{"formula": "K2SeS4", "sg": "P-1, #2", "xc": "HSE06+D3", "calculated band gap [eV]": 2.03}
{"formula": "Ac4SbSi2O8Br", "sg": "P21/m", "xc": "HSE06", "calculated least direct gap [eV]": 2.99, "calculated band gap with spin-orbit coupling [eV]": 2.86}